Calculated properties

[PBEsol ΔSCF on r2SCAN+rVV10 geometries] bare Ge(100), with buckled dimers (p(2×2)), Ge atom (in GeH3; bonded to 3 H, and to Ge of the surface) of reacted GeH4 (split into GeH3 (on Ge) and H (on Ge)), coverage 0.78 per nm² (remark: its lab check passed, but had no case like this; a 3p hole stands in for the 3d one; other products may be lower): Ge 3d5/2 XPS binding energy referred to the vacuum level of the surface before adsorption and calibrated to a single measured peak = 34.74 eV, Ge 3d5/2 relative binding energy (substrate line set to zero) = 0.92 eV